ZnNiAl₄O₈ (space group R3m); r2SCAN+U; single-crystal elastic constant C11: 371 GPa; single-crystal elastic constant C12: 140 GPa; single-crystal elastic constant C13: 117 GPa; single-crystal elastic constant C33: 417 GPa; single-crystal elastic constant C44: 48.0 GPa; single-crystal elastic constant C14: 21.9 GPa
SrPd₂Ga₅ (space group Immm); DFT-r2SCAN; single-crystal elastic constant C11: 120 GPa; single-crystal elastic constant C12: 59.0 GPa; single-crystal elastic constant C13: 37.6 GPa; single-crystal elastic constant C22: 131 GPa; single-crystal elastic constant C23: 64.4 GPa; single-crystal elastic constant C33: 143 GPa
TiCo₅ (space group Cmmm); DFT-r2SCAN; single-crystal elastic constant C11: 239 GPa; single-crystal elastic constant C12: 164 GPa; single-crystal elastic constant C13: 194 GPa; single-crystal elastic constant C22: 269 GPa; single-crystal elastic constant C23: 139 GPa; single-crystal elastic constant C33: 246 GPa
YSc5Ga3 (space group P63/mcm); DFT-r2SCAN; single-crystal elastic constant C11: 132 GPa; single-crystal elastic constant C12: 69.1 GPa; single-crystal elastic constant C13: 34.2 GPa; single-crystal elastic constant C33: 120 GPa; single-crystal elastic constant C44: 56.9 GPa
CaIrZn₄ (space group Pmma); DFT-r2SCAN; single-crystal elastic constant C44: 31.1 GPa; single-crystal elastic constant C55: 31.6 GPa; single-crystal elastic constant C66: 44.0 GPa
Ca₄HfTa₃N₈ (space group R-3m); DFT-r2SCAN; single-crystal elastic constant C11: 429 GPa; single-crystal elastic constant C12: 96.6 GPa; single-crystal elastic constant C13: 100 GPa; single-crystal elastic constant C33: 398 GPa; single-crystal elastic constant C44: 147 GPa; single-crystal elastic constant C14: -17.3 GPa
Y₄GaN₃ (space group P6₃/mmc); DFT-r2SCAN; single-crystal elastic constant C11: 244 GPa; single-crystal elastic constant C12: 71.6 GPa; single-crystal elastic constant C13: 61.9 GPa; single-crystal elastic constant C33: 228 GPa; single-crystal elastic constant C44: 80.1 GPa
PdRhSe₄ (space group P2/m); r2SCAN+rVV10; single-crystal elastic constant C46: -4.3 GPa
Nb₂V (space group I4/mmm); DFT-r2SCAN; single-crystal elastic constant C11: 217 GPa; single-crystal elastic constant C12: 113 GPa; single-crystal elastic constant C13: 119 GPa; single-crystal elastic constant C33: 243 GPa; single-crystal elastic constant C44: 20.6 GPa; single-crystal elastic constant C66: 28.6 GPa
Sr₆ScAl(BO₃)₆ (space group R-3); DFT-r2SCAN; single-crystal elastic constant C11: 159 GPa; single-crystal elastic constant C12: 53.6 GPa; single-crystal elastic constant C13: 63.1 GPa; single-crystal elastic constant C33: 232 GPa; single-crystal elastic constant C44: 53.2 GPa; single-crystal elastic constant C14: 1.2 GPa
IrV₂S₆ (space group P-1); r2SCAN+rVV10; single-crystal elastic constant C45: 1.0 GPa; single-crystal elastic constant C46: -0.1 GPa; single-crystal elastic constant C56: -21.1 GPa
Ba₂InGa₄Ge₃ (space group P-4m2); DFT-r2SCAN; single-crystal elastic constant C11: 72.5 GPa; single-crystal elastic constant C12: 58.3 GPa; single-crystal elastic constant C13: 29.3 GPa; single-crystal elastic constant C33: 89.3 GPa; single-crystal elastic constant C44: 31.4 GPa; single-crystal elastic constant C66: 27.6 GPa
Rb2Se2O7 (space group C2/c); DFT-r2SCAN; single-crystal elastic constant C46: -2.2 GPa
Ti₄Nb₃Bi (space group P4/mmm); DFT-r2SCAN; single-crystal elastic constant C11: 165 GPa; single-crystal elastic constant C12: 87.0 GPa; single-crystal elastic constant C13: 104 GPa; single-crystal elastic constant C33: 162 GPa; single-crystal elastic constant C44: 59.8 GPa; single-crystal elastic constant C66: 32.3 GPa
CaBiGa2O6 (space group R3); DFT-r2SCAN; single-crystal elastic constant C11: 288 GPa; single-crystal elastic constant C12: 143 GPa; single-crystal elastic constant C13: 77.6 GPa; single-crystal elastic constant C33: 198 GPa; single-crystal elastic constant C44: 62.3 GPa; single-crystal elastic constant C14: 14.2 GPa
La₂MgRu₂ (space group C2/c); DFT-r2SCAN; single-crystal elastic constant C11: 98.8 GPa; single-crystal elastic constant C12: 38.0 GPa; single-crystal elastic constant C13: 46.3 GPa; single-crystal elastic constant C22: 96.1 GPa; single-crystal elastic constant C23: 58.7 GPa; single-crystal elastic constant C33: 84.4 GPa